compound, symmetry, theory, mean free-carrier plasma frequency ωpl [eV]
BaPd₂Al, "Pmmn, No. 59", "r2SCAN+rVV10, from the Fermi surface", 4.12
Cr3Si-type triniobium aluminide, -, "r2SCAN, from the Fermi surface", 4.36
ScMgSn, "I4/mmm, No. 139", "r2SCAN, from the Fermi surface", 2.88
LaNi₂Ge₂, "C2/c, No. 15", "r2SCAN, from the Fermi surface", 3.22